Computed values

| compound | symmetry | method | calculated band gap [eV] |
|---|---|---|---|
| Na20Ag4Ge7TeSe28 | P1 | HSEsol | 2.07 |